Relaxed structures from a DFT study of an N vacancy near the interface of HfO2 on GaN(0001)

They can include metastable forms and reference structures, such as a clean host or a free molecule. Learned potentials proposed many of the starting structures, and made any amorphous part.

A periodic cell (Ga150H8Hf72N149O146, charge -3), relaxed in HSE06:
525
Lattice="11.037 11.47 0 -11.92 11.47 0 0.3635 -0.1144 23.3649" pbc="T T T"
N -2.559 2.538 0.052
N -0.62 4.638 0.124
N -6.597 6.369 0.119
N 4.908 6.369 0.143
N -10.502 10.233 0.139
N 0.989 10.344 0.069
N -5.206 11.872 0.108
N 6.276 11.894 0.096
N -2.97 14.059 0.102
N -6.122 14.811 0.07
N 5.341 14.829 0.074
N 2.127 15.448 0.123
N -1.672 19.338 0.106
N 0.546 1.538 0.185
N 2.623 3.82 0.2
N -1.395 7.893 0.185
N -4.541 8.64 0.24
N 6.997 8.625 0.224
N -7.336 9.322 0.235
N 4.201 9.392 0.22
N 0.118 13.104 0.195
N -0.943 16.195 0.154
N 1.396 18.486 0.177
N -3.512 5.617 0.288
N -3.902 17.098 0.283
N -2.172 10.932 0.351
N 9.311 10.895 0.357
N -8.251 12.379 0.382
N 3.222 12.46 0.374
Ga 0.624 8.338 0.469
Ga 1.272 5.313 0.595
Ga 4.373 4.554 0.7
Ga 2.787 10.585 0.74
Ga 3.935 16.026 0.711
Ga 0.106 19.885 0.715
Ga -3.117 20.522 0.739
Ga -0.773 2.865 0.812
Ga -1.665 6.097 0.814
Ga 3.358 7.578 0.844
Ga -2.731 9.094 0.764
Ga 5.858 10.084 0.846
Ga -8.7 10.555 0.779
Ga -3.448 12.312 0.805
Ga 8.031 12.286 0.798
Ga -1.202 14.388 0.823
Ga -4.369 15.246 0.77
Ga 7.116 15.235 0.764
Ga 0.817 16.723 0.811
Ga -2.088 17.575 0.826
Ga -5.678 10.08 0.861
Ga -6.538 13.078 0.867
Ga 4.947 13.084 0.875
Ga -9.683 13.585 0.926
Ga 1.798 13.669 0.903
Ga -5.3 18.321 0.949
Ga 3.119 19.063 0.905
Ga -4.863 6.851 0.953
Ga -0.348 11.399 0.961
Ga -0.801 22.817 1.004
N 0.509 8.369 2.629
N 1.347 5.304 2.677
N 2.725 10.661 2.746
N -7.472 16.027 2.717
N 4.002 16.033 2.722
N 0.066 19.848 2.726
N -3.041 20.59 2.745
N -0.811 2.976 2.785
N -3.907 3.798 2.751
N -1.714 6.081 2.777
N 3.58 7.612 2.811
N -2.626 9.143 2.761
N -5.671 9.968 2.821
N 5.829 9.97 2.808
N -8.76 10.645 2.782
N -3.462 12.23 2.775
N 8.021 12.218 2.769
N -6.551 12.998 2.811
N 4.933 13.002 2.811
N 1.824 13.722 2.841
N -1.249 14.47 2.803
N -4.349 15.277 2.758
N 0.912 16.777 2.776
N -2.143 17.562 2.788
N 3.133 19.075 2.837
N -4.823 6.846 2.861
N -0.382 11.41 2.87
N -9.666 13.687 2.859
N -5.252 18.316 2.86
N -0.828 22.864 2.903
Ga 2.676 4.055 3.337
Ga 1.783 7.087 3.332
Ga -1.246 7.889 3.318
Ga -2.582 2.524 3.409
Ga -0.382 4.792 3.357
Ga -3.459 5.575 3.42
Ga 4.876 6.327 3.397
Ga -4.363 8.658 3.426
Ga 7.121 8.653 3.412
Ga -7.431 9.404 3.419
Ga 4.049 9.398 3.369
Ga 0.971 10.103 3.363
Ga -2.172 10.909 3.412
Ga 9.298 10.897 3.422
Ga -5.217 11.737 3.434
Ga 6.263 11.733 3.432
Ga -8.314 12.43 3.417
Ga 3.16 12.432 3.397
Ga -3.025 14.002 3.411
Ga -6.131 14.796 3.386
Ga 5.355 14.795 3.39
Ga 2.255 15.519 3.404
Ga -0.84 16.262 3.417
Ga -3.906 17.049 3.425
Ga 4.444 17.79 3.436
Ga 1.351 18.563 3.406
Ga -1.701 19.351 3.391
Ga 0.531 21.595 3.438
Ga 0.49 1.73 3.47
Ga 0.057 13.205 3.453
N 2.699 4.055 5.331
N -0.39 4.805 5.349
N 1.805 7.099 5.33
N -1.267 7.877 5.326
N 4.044 9.399 5.346
N 0.947 10.146 5.346
N 0.488 1.749 5.412
N -3.472 5.583 5.38
N 4.909 6.343 5.363
N -4.357 8.639 5.385
N 7.129 8.641 5.376
N -7.437 9.394 5.38
N -2.157 10.922 5.372
N 9.319 10.917 5.38
N -5.221 11.701 5.382
N 6.258 11.705 5.378
N -8.318 12.446 5.372
N 3.158 12.453 5.355
N 0.053 13.224 5.401
N -3.024 13.992 5.381
N 8.453 13.989 5.378
N -6.116 14.769 5.351
N 5.361 14.774 5.352
N 2.263 15.529 5.368
N -0.83 16.281 5.385
N -3.907 17.055 5.384
N 4.466 17.814 5.386
N 1.369 18.574 5.376
N -1.706 19.347 5.367
N 0.507 21.619 5.396
Ga 2.272 2.267 5.963
Ga -0.823 3.041 6.022
Ga 4.464 4.564 5.964
Ga 1.373 5.323 5.972
Ga -1.695 6.099 5.98
Ga -4.8 6.86 6.01
Ga 6.67 6.86 5.995
Ga 3.571 7.618 5.958
Ga 0.49 8.368 5.979
Ga -2.584 9.138 6.004
Ga 8.887 9.141 6.025
Ga -5.674 9.914 6.008
Ga 5.799 9.913 5.988
Ga -8.761 10.666 6.004
Ga 2.713 10.66 5.966
Ga -0.382 11.422 5.978
Ga 11.088 11.428 6.004
Ga -3.459 12.201 6.012
Ga 8.017 12.202 6.016
Ga -6.55 12.976 5.971
Ga 4.926 12.975 5.964
Ga 1.832 13.73 5.971
Ga -1.264 14.503 6.029
Ga -4.351 15.269 5.992
Ga 7.131 15.269 5.995
Ga 4.032 16.033 5.994
Ga 0.933 16.794 6.012
Ga -2.144 17.567 6.013
Ga 3.138 19.089 6.006
Ga 0.048 19.842 6.026
N 2.275 2.266 7.916
N 4.483 4.566 7.917
N 3.573 7.622 7.934
N 5.798 9.911 7.942
N 2.711 10.672 7.922
N -0.387 11.448 7.938
N -6.539 12.961 7.915
N 4.94 12.964 7.908
N 1.835 13.738 7.92
N -4.338 15.267 7.947
N 4.045 16.038 7.939
N -0.814 3.044 8.002
N 1.375 5.326 7.954
N -1.706 6.097 7.959
N -4.804 6.868 7.976
N 6.674 6.869 7.963
N 0.481 8.377 7.952
N -2.589 9.151 7.973
N 8.893 9.153 7.986
N -5.68 9.909 7.96
N -8.765 10.671 7.953
N 11.09 11.449 7.959
N -3.458 12.19 7.969
N 8.023 12.192 7.971
N -1.254 14.515 8.006
N 7.141 15.266 7.951
N 0.936 16.8 7.982
N -2.146 17.569 7.98
N 3.136 19.092 7.971
N 0.042 19.849 7.987
Ga 2.722 4.045 8.527
Ga 0.938 10.174 8.541
Ga -8.308 12.47 8.532
Ga 3.172 12.463 8.518
Ga -6.118 14.745 8.526
Ga 5.365 14.742 8.537
Ga 2.284 15.513 8.545
Ga 0.529 1.751 8.588
Ga -0.387 4.845 8.625
Ga -3.473 5.591 8.586
Ga 4.897 6.352 8.569
Ga 1.815 7.115 8.577
Ga -1.284 7.875 8.626
Ga -4.354 8.658 8.632
Ga 7.12 8.661 8.619
Ga -7.437 9.407 8.603
Ga 4.036 9.403 8.57
Ga -2.129 10.924 8.628
Ga 9.349 10.928 8.645
Ga -5.232 11.684 8.59
Ga 6.246 11.684 8.58
Ga 0.087 13.215 8.581
Ga -3.034 13.971 8.58
Ga 8.447 13.972 8.586
Ga -0.829 16.314 8.642
Ga -3.92 17.061 8.582
Ga 4.463 17.821 8.6
Ga 1.376 18.588 8.614
Ga 0.496 21.651 8.572
Ga -1.727 19.347 8.652
N 3.197 12.475 10.44
N 2.762 4.035 10.466
N -3.497 5.585 10.541
N 4.874 6.357 10.537
N 4.027 9.416 10.527
N 0.934 10.193 10.479
N -5.224 11.673 10.537
N 6.257 11.675 10.527
N -8.285 12.479 10.455
N -3.034 13.951 10.549
N -6.105 14.728 10.453
N 5.375 14.728 10.463
N 2.32 15.506 10.48
N -3.94 17.056 10.534
N 0.492 21.67 10.505
N 0.563 1.768 10.561
N -0.377 4.855 10.641
N 1.795 7.114 10.564
N -1.294 7.875 10.59
N -4.366 8.677 10.586
N 7.114 8.682 10.569
N -7.449 9.418 10.558
N -2.106 10.937 10.596
N 9.374 10.94 10.61
N 0.12 13.234 10.552
N 8.447 13.952 10.558
N 4.437 17.825 10.565
N 1.356 18.589 10.594
N -1.734 19.348 10.611
N -0.819 16.327 10.654
Ga 2.366 2.27 11.126
Ga -0.808 3.027 11.074
Ga 4.522 4.533 11.103
Ga 1.468 5.278 11.116
Ga 6.663 6.897 11.113
Ga 0.468 8.445 11.099
Ga -8.773 10.722 11.092
Ga 2.705 10.716 11.066
Ga 4.945 12.961 11.148
Ga 1.925 13.731 11.114
Ga -1.252 14.495 11.064
Ga -4.373 15.252 11.058
Ga 7.108 15.252 11.071
Ga 4.081 15.998 11.125
Ga 1.026 16.75 11.139
Ga 0.026 19.922 11.129
Ga -4.812 6.893 11.15
Ga 3.559 7.656 11.172
Ga -0.341 11.448 11.235
Ga -3.482 12.141 11.178
Ga 7.994 12.141 11.187
Ga -6.534 12.966 11.155
Ga 3.124 19.127 11.199
Ga -1.774 6.12 11.306
Ga -2.599 9.158 11.328
Ga 8.873 9.161 11.335
Ga -5.707 9.941 11.279
Ga 5.766 9.942 11.25
Ga 11.137 11.458 11.261
Ga -2.223 17.591 11.318
O 2.51 11.028 12.847
O -0.883 2.796 12.922
O 2.059 5.269 12.926
H -2.611 9.244 12.883
H 8.849 9.243 12.888
O -8.964 11.033 12.873
O 4.897 12.767 12.945
O -1.333 14.258 12.907
O -4.388 15.161 12.928
O 7.093 15.156 12.942
O -7.115 15.72 12.924
O 4.362 15.71 12.947
O 1.628 16.756 12.939
O 2.502 2.408 13.016
O -5.057 6.898 12.99
O 6.427 6.925 12.951
O 3.39 7.873 13.05
O 0.63 8.618 12.969
O -6.586 12.774 12.951
O 2.06 13.849 12.998
O 0.196 20.109 12.997
O 0.338 0.108 13.12
O -2.182 6.23 13.092
O -5.824 9.927 13.138
O 5.636 9.924 13.107
O -0.101 11.555 13.096
O -3.625 12.092 13.104
O 7.858 12.088 13.111
O -2.657 17.711 13.096
O 2.964 19.342 13.077
Hf 1.53 7.036 13.871
Hf -3.099 13.944 13.927
Hf 8.39 13.938 13.938
Hf 1.101 18.53 13.901
Hf 0.702 1.96 14.005
Hf 0.248 13.411 13.973
Hf -5.035 5.108 14.099
Hf 5.175 8.087 14.126
Hf -5.476 16.603 14.062
Hf -6.328 8.054 14.198
Hf -8.009 12.322 14.183
Hf 3.461 12.325 14.161
Hf 3.361 4.355 14.336
Hf -10.241 10.218 14.35
Hf 1.233 10.207 14.306
Hf 2.908 15.83 14.347
O 4.712 6.076 14.579
O 4.282 17.522 14.622
O -0.017 5.989 14.72
Hf -4.587 11.093 14.658
Hf 6.902 11.107 14.684
O -0.47 17.478 14.692
Hf -2.02 6.161 15.035
O -4.64 9.008 14.988
O 6.855 9.025 14.966
Hf -2.475 17.658 15.041
O -2.465 4.083 15.094
O -10.052 12.278 15.129
O 1.411 12.284 15.135
O 1.054 14.917 15.139
O -2.882 15.574 15.069
O 1.523 3.446 15.204
O -8.389 10.488 15.184
O 3.068 10.489 15.16
O -1.446 13.283 15.332
O -1.009 1.826 15.362
O 2.422 5.909 15.41
O 1.481 8.285 15.437
O 1.995 17.399 15.415
O -6.34 11.895 15.527
O 5.11 11.899 15.537
O -4.148 13.206 15.542
O 7.305 13.165 15.525
O -7.945 14.035 15.473
O 3.507 14.023 15.456
O 1.045 19.775 15.472
O -4.019 6.272 15.567
O -4.474 17.776 15.553
O -5.879 15.569 15.711
O -0.158 10.155 15.756
O 5.578 15.566 15.78
O -0.585 21.624 15.81
O -2.917 10.745 15.864
O 8.56 10.74 15.886
O 4.365 8.45 16.042
O -7.182 8.408 16.104
O -1.777 7.931 16.22
Hf 0.267 16.413 16.327
O -2.232 19.403 16.28
Hf 0.731 4.971 16.389
Hf -3.607 8.891 16.669
Hf 7.835 8.875 16.681
Hf -1.164 11.664 16.671
Hf 10.319 11.659 16.696
Hf -5.938 13.743 16.703
Hf 5.574 13.718 16.716
O -1.447 5.225 16.914
Hf 3.09 7.188 16.885
Hf -7.265 10.435 16.869
Hf 4.181 10.439 16.851
Hf -2.553 14.621 16.927
O -1.888 16.725 16.901
Hf -2.06 3.14 16.965
Hf 2.547 18.617 17.004
Hf 2.517 2.281 17.106
Hf 0.031 8.62 17.15
O -5.23 10.194 17.122
O 6.235 10.226 17.108
Hf 2.066 13.714 17.066
O 4.633 5.814 17.226
Hf -0.412 20.068 17.213
O 2.011 15.844 17.346
O 4.231 17.364 17.326
Hf -4.782 5.481 17.437
Hf -5.317 16.962 17.398
O 0.018 3.454 17.478
O 2.412 4.433 17.466
O -0.47 14.936 17.46
O 0.335 18.079 17.457
O 0.9 1.117 17.571
O 0.643 6.636 17.58
O 0.442 12.601 17.576
O 7.111 14.94 17.583
O -4.398 14.993 17.585
O 3.126 12.04 17.704
O -8.302 12.07 17.683
O 2.09 8.976 17.76
O -4.526 7.521 17.881
O 6.834 7.542 17.875
O 1.623 20.387 17.878
O -2.116 12.911 18.017
O 9.393 12.898 18.06
O 3.988 14.327 18.113
O -7.435 14.429 18.121
O -0.841 10.191 18.162
O -1.321 21.684 18.203
O -5.796 12.403 18.301
O 5.69 12.421 18.357
O -3.29 9.62 18.676
O 8.146 9.594 18.692
O -7.052 9.842 18.84
O 4.413 9.902 18.829
Hf 3.395 16.232 18.81
O -3.485 17.417 18.836
O -3.083 5.809 18.87
Hf -1.113 5.75 18.892
O 3.264 6.937 18.882
Hf -1.554 17.221 18.878
Hf 3.733 4.913 18.962
O 2.616 18.199 19.072
O -1.22 19.202 19.125
Hf 0.143 2.277 19.192
O 2.238 2.588 19.243
O -1.264 7.736 19.166
Hf -5.111 10.607 19.179
Hf 6.352 10.598 19.177
Hf -0.385 13.732 19.168
O 1.666 14.238 19.306
O 5.428 16.344 19.255
O -6.077 16.524 19.269
O -1.316 3.763 19.543
Hf 3.911 12.637 19.633
Hf -7.534 12.807 19.582
O -1.777 15.269 19.552
Hf -3.528 7.655 19.713
Hf -8.615 8.939 19.74
Hf 2.846 8.879 19.653
Hf 7.723 7.641 19.768
Hf -1.813 10.461 19.957
Hf 9.63 10.513 19.953
O -0.515 12.034 20.276
O -0.098 0.629 20.36
O -5.039 8.944 20.439
O -9.198 10.664 20.425
O 2.357 10.693 20.358
O -3.528 11.646 20.431
O 7.914 11.651 20.448
O 1.965 5.172 20.492
O 6.305 8.942 20.485
O 1.226 7.864 20.551
O -6.136 13.989 20.557
O -6.185 11.587 20.724
O 5.142 14.001 20.693
O 5.287 11.573 20.752
O 0.938 16.603 20.825
O 0.946 19.388 20.927
O -2.885 20.182 20.909
O 4.166 4.408 21.044
O 3.473 16.176 20.958
O -1.229 5.881 21.072
O -7.455 7.919 21.128
O -2.468 8.793 21.081
Hf -5.716 15.921 21.138
O -1.801 17.405 21.057
O 0.352 3.02 21.218
O -4.558 6.485 21.191
O 3.853 7.931 21.224
Hf 5.748 15.901 21.155
O -5.037 17.968 21.244
O -0.309 9.892 21.268
O -8.902 12.99 21.334
O 2.541 12.981 21.301
O -0.256 14.316 21.257
O -3.882 14.909 21.284
O 7.526 14.917 21.257
Hf -1.056 19.347 21.293
O -0.819 21.393 21.299
Hf -0.63 7.881 21.445
Hf 2.351 3.44 21.534
Hf -4.763 12.824 21.506
Hf 6.678 12.848 21.526
Hf 1.687 14.822 21.451
Hf 2.221 17.921 21.478
Hf 1.033 11.412 21.595
Hf -10.488 11.462 21.643
Hf -1.895 15.43 21.637
Hf -1.403 3.919 21.658
Hf 2.337 6.715 21.795
Hf -5.673 8.029 22.062
Hf 5.644 8.027 22.163
H -3.239 5.732 22.662
H -1.721 10.795 22.706
H 9.8 10.777 22.715
H -7.945 12.388 22.731
H 3.542 12.453 22.723
H -3.657 17.233 22.664
